Calculated properties

[GGA-PBEsol] Yb2Sn (space group P63/mmc): density of states within about 0.4 eV of the Fermi level = 0.187 states/eV per atom
[GGA-PBEsol] Hf4NbCN4 (space group Cm), neutral Nb-on-Hf antisite (site 4 of 4), 30-atom cell: density of states within about 0.4 eV of the Fermi level = 0.311 states/eV per atom
[GGA-PBEsol] YRuIn₃ (space group Pm3̄m, cubic), substitutional cobalt on the ruthenium site, 1 in 6: density of states within about 0.4 eV of the Fermi level = 0.464 states/eV per atom
[HSE] WNi4 (space group I4/m), Mo substituting for W, 16.7% Mo: density of states within about 0.4 eV of the Fermi level = 0.538 states/eV per atom
[HISS] FeNiAu2 (space group P4mm), neutral Ni vacancy, 32-atom cell: density of states within about 0.4 eV of the Fermi level = 0.241 states/eV per atom, spin polarisation near the Fermi level = -9.93 %, net spin moment of the cell = 32.29 μB, largest spin moment on one atom = 3.398 μB
[GGA-PBEsol] LiRuO₃ (space group C2/m, monoclinic), neutral ruthenium on the lithium site, 30-atom cell: density of states within about 0.4 eV of the Fermi level = 0.525 states/eV per atom
[HSE] In3Se2S2 (space group R3m): density of states within about 0.4 eV of the Fermi level = 0.290 states/eV per atom
[OFR2] Hf₂ZrCo (space group Cmc2₁, orthorhombic): density of states within about 0.4 eV of the Fermi level = 1.180 states/eV per atom
[GGA-PBEsol] Nb₃Ti₅C₈ (space group R3m, rhombohedral), substitutional scandium on the titanium site (site 4 of 5), 6.67% Sc: density of states within about 0.4 eV of the Fermi level = 0.268 states/eV per atom
[r2SCAN+SOC] Ga₆Al₂N₇P (space group P3m1, trigonal): density of states within about 0.4 eV of the Fermi level = 0.047 states/eV per atom
[LDA] TiW4Si10 (space group I4/mmm): density of states within about 0.4 eV of the Fermi level = 0.202 states/eV per atom
[r²SCAN] cubic CuCr₂O₄, neutral interstitial hydrogen, 28-atom cell: density of states within about 0.4 eV of the Fermi level = 0.386 states/eV per atom, spin polarisation near the Fermi level = 99.39 %, net spin moment of the cell = 21 μB, largest spin moment on one atom = 2.496 μB
[r²SCAN] Ba₂Ca₇ (space group P3̄1m, trigonal): density of states within about 0.4 eV of the Fermi level = 1.211 states/eV per atom
[GGA-PBEsol] Cu₃PSe₄ (space group P4̄3m, cubic), neutral selenium on the phosphorus site, 32-atom cell: density of states within about 0.4 eV of the Fermi level = 0.406 states/eV per atom
[GGA-PBEsol] Y₂AlCo₂Ir (space group C2/m, monoclinic): density of states within about 0.4 eV of the Fermi level = 1.051 states/eV per atom, energy of mixing from Y2AlCo3 and Y2AlIr3 in the R-3m structure = -23.86 meV/atom
[GGA-PBEsol] FeCo3B4 (space group Pm): density of states within about 0.4 eV of the Fermi level = 0.658 states/eV per atom, spin polarisation near the Fermi level = -27.19 %, largest spin moment on one atom = 0.810 μB
[GGA-PBEsol] RhGa₃ (space group P4₂/mnm, tetragonal): density of states within about 0.4 eV of the Fermi level = 0.257 states/eV per atom
[GGA-PBEsol] La₃Ag₃Ga₆AlIn₂ (space group F222, orthorhombic): density of states within about 0.4 eV of the Fermi level = 0.281 states/eV per atom, energy of mixing from LaAgGa2Al and LaAgGa2In in the I-4m2 structure = 0.138 meV/atom
[r2SCAN+rVV10+SOC] SrPt₃Si₂ (space group P6/mmm, hexagonal), substitutional tin on the silicon site, 1 in 12: density of states within about 0.4 eV of the Fermi level = 0.450 states/eV per atom
[r²SCAN] CaMg₄Sn₃ (space group P4/mmm, tetragonal), substitutional cadmium on the magnesium site, 12.5% Cd: density of states within about 0.4 eV of the Fermi level = 0.203 states/eV per atom
[r²SCAN] Zr₃Ru₂Si₄ (space group C2/m, monoclinic): density of states within about 0.4 eV of the Fermi level = 0.473 states/eV per atom
[HSE12s] ordered Pt₃Si₀.₇₅Ge₀.₂₅ (space group P4̄2m, tetragonal): density of states within about 0.4 eV of the Fermi level = 0.243 states/eV per atom
[BEEF-vdW] L1₂-ordered Pt₃Ag, substitutional iridium on the platinum site, 1 in 24: density of states within about 0.4 eV of the Fermi level = 0.873 states/eV per atom
[MS-PBEl] Zr₂MnZn (space group P4/mmm, tetragonal), neutral zinc vacancy, 32-atom cell: density of states within about 0.4 eV of the Fermi level = 0.775 states/eV per atom
[GGA-PBEsol] Ca₂Pt₄Ga₃Al (space group P4̄m2, tetragonal), neutral platinum vacancy (site 2 of 3), 30-atom cell: density of states within about 0.4 eV of the Fermi level = 0.448 states/eV per atom
[TASK] Fe₄Pt₃Pd (space group P4/mmm, tetragonal), neutral palladium vacancy, 32-atom cell: density of states within about 0.4 eV of the Fermi level = 0.592 states/eV per atom, spin polarisation near the Fermi level = -60.82 %, net spin moment of the cell = 57.6 μB, largest spin moment on one atom = 3.341 μB
[GGA-PBEsol] In₄Al₂N₃P₃ (space group Cm, monoclinic), substitutional sulfur on the phosphorus site (next to 2 Al and 2 In), 1 in 9: density of states within about 0.4 eV of the Fermi level = 0.085 states/eV per atom
[GGA-PBEsol] CaPt₄Si₂ (space group P4₂/mnm, tetragonal), neutral platinum on the silicon site, 28-atom cell: density of states within about 0.4 eV of the Fermi level = 0.419 states/eV per atom
[vdW-DF] La₂ZnIn (space group P4/mmm, tetragonal): density of states within about 0.4 eV of the Fermi level = 0.902 states/eV per atom
[HSE] Ba₂Rh₃IrSn₄ (space group P4̄m2, tetragonal): density of states within about 0.4 eV of the Fermi level = 0.483 states/eV per atom
[r²SCAN] Ta5AlSi2 (space group I4/mcm), neutral Ta vacancy (11-fold site), 32-atom cell: density of states within about 0.4 eV of the Fermi level = 0.372 states/eV per atom
[r²SCAN] MgZnRhO₄ (space group Imma, orthorhombic), substitutional iridium on the rhodium site, 1 in 4: density of states within about 0.4 eV of the Fermi level = 0.336 states/eV per atom, spin polarisation near the Fermi level = -62.16 %, net spin moment of the cell = 3.995 μB, largest spin moment on one atom = 0.840 μB